We ran r2SCAN+rVV10 on the sodium mercury germanide Na2HgGe (space group Cmcm) and found that its crystallographic density Dx is 5.36 g/cc, its formation energy with respect to competing phases is 40 meV per atom, its cohesive energy is 1.95 eV atom⁻¹ and its electronic DOS g(EF) is 0.09 per eV per atom.
When TaRh6Sb (space group Pmma) is calculated with r2SCAN, the crystallographic density Dx is 12.92 g/cc, the formation energy with respect to competing phases is -4 meV per atom, the cohesive energy is 5.86 eV atom⁻¹ and the electronic DOS g(EF) is 0.54 per eV per atom.
When the gallium nitride Ga2N (space group P21212) is calculated with r2SCAN, the crystallographic density Dx is 6.05 g/cc, the formation energy with respect to competing phases is 49 meV per atom, the cohesive energy is 3.88 eV atom⁻¹ and the electronic DOS g(EF) is 0.08 per eV per atom.
We ran r2SCAN on BaNi2Al (space group Cmme) and found that its crystallographic density Dx is 4.79 g/cc, its formation energy with respect to competing phases is 47 meV per atom, its cohesive energy is 4.07 eV atom⁻¹ and its electronic DOS g(EF) is 0.56 per eV per atom.
We ran r2SCAN on B4 MgO and found that its crystallographic density Dx is 2.84 g/cc and its cohesive energy is 5.13 eV atom⁻¹. When MgO (Fm-3m) is measured, the density is 3.58 g/cm³ (Irtran 5) and the cohesive energy is 1000 kJ/mol (not a direct heat of vaporisation).
When NbTcCo intermetallic (space group Imma) is calculated with r2SCAN, the crystallographic density Dx is 9.53 g/cc, the formation energy with respect to competing phases is 166 meV per atom, the cohesive energy is 5.92 eV atom⁻¹ and the electronic DOS g(EF) is 0.67 per eV per atom.
We ran r2SCAN+rVV10 on SnSb2Se3S (space group P21/m) and found that its crystallographic density Dx is 5.50 g/cc, its formation energy with respect to competing phases is 15 meV per atom and its cohesive energy is 3.23 eV atom⁻¹.
We ran PBEsol on the tantalum gold carbide Ta5AuC4 (space group P63/mmc) and found that its crystallographic density Dx is 15.42 g/cc, its formation energy with respect to competing phases is 35 meV per atom and its electronic DOS g(EF) is 0.51 per eV per atom.
When NbFe6Ga5 intermetallic (space group Cmmm) is calculated with BEEF-vdW, the crystallographic density Dx is 8.34 g/cc and the electronic DOS g(EF) is 0.84 per eV per atom.
When the chromium manganese arsenide Cr2MnAs2 (space group P42/nmc) is calculated with r2SCAN+rVV10, the crystallographic density Dx is 6.17 g/cc, the cohesive energy is 3.74 eV atom⁻¹ and the electronic DOS g(EF) is 0.24 per eV per atom.
When the hafnium nitride Hf3N2 (space group I4/mmm) is calculated with r2SCAN, the crystallographic density Dx is 13.52 g/cc, the cohesive energy is 7.28 eV atom⁻¹ and the electronic DOS g(EF) is 0.299 per eV per atom.
We ran r2SCAN+U+rVV10 on CoCO3F (space group P2/m) and found that its crystallographic density Dx is 2.86 g/cc and its formation energy with respect to competing phases is 141 meV per atom.
We ran r2SCAN+rVV10 on Ge2Se5 (space group I41cd) and found that its crystallographic density Dx is 4.65 g/cc, its formation energy with respect to competing phases is 4 meV per atom and its cohesive energy is 3.34 eV atom⁻¹.
We ran r2SCAN on ScCo4Be8 intermetallic (space group I4/mmm) and found that its crystallographic density Dx is 4.71 g/cc, its formation energy with respect to competing phases is 19 meV per atom, its cohesive energy is 4.32 eV atom⁻¹ and its electronic DOS g(EF) is 0.38 per eV per atom.
When Ti4CO2 (space group C2/m) is calculated with r2SCAN+rVV10, the crystallographic density Dx is 5.13 g/cc, the formation energy with respect to competing phases is 91 meV per atom, the cohesive energy is 6.66 eV atom⁻¹ and the electronic DOS g(EF) is 0.61 per eV per atom.
We ran r2SCAN+rVV10 on the zirconium ruthenium fluoride ZrRuF8 (space group P-1) (no spin) and found that its crystallographic density Dx is 4.47 g/cc, its cohesive energy is 4.88 eV atom⁻¹ and its electronic DOS g(EF) is 0.917 per eV per atom.
When the palladium copper carbide PdCuC (space group P-3) is calculated with r2SCAN, the crystallographic density Dx is 8.41 g/cc, the formation energy with respect to competing phases is 44 meV per atom, the cohesive energy is 5.24 eV atom⁻¹ and the electronic DOS g(EF) is 0.30 per eV per atom.
When the lanthanum oxide La3O4 (space group C2/m) is calculated with r2SCAN, the crystallographic density Dx is 6.27 g/cc, the formation energy with respect to competing phases is 30 meV per atom and the cohesive energy is 6.79 eV atom⁻¹.
When the niobium germanide Nb4Ge3 (space group I-43d) is calculated with r2SCAN, the crystallographic density Dx is 8.16 g/cc, the formation energy with respect to competing phases is 99 meV per atom, the cohesive energy is 5.75 eV atom⁻¹ and the electronic DOS g(EF) is 0.83 per eV per atom.
When CsFeO2 (space group Fd-3m) is calculated with r2SCAN+U, the crystallographic density Dx is 4.71 g/cc.
We ran r2SCAN+U on the nickel tungsten oxide NiWO4 (space group I41md) and found that its crystallographic density Dx is 7.82 g/cc.
We ran r2SCAN+U on the cobalt manganese fluoride CoMnF6 (space group P-1) and found that its crystallographic density Dx is 3.23 g/cc and its formation energy with respect to competing phases is 56 meV per atom.
When the barium copper nitride Ba4CuN3 (space group P21/c) is calculated with r2SCAN+rVV10, the crystallographic density Dx is 5.55 g/cc, the formation energy with respect to competing phases is 57 meV per atom and the cohesive energy is 3.99 eV atom⁻¹.
When Sc46Ta15Ag47 intermetallic (space group Fm-3m) is calculated with r2SCAN, the crystallographic density Dx is 7.71 g/cc, the cohesive energy is 4.21 eV atom⁻¹ and the electronic DOS g(EF) is 0.782 per eV per atom.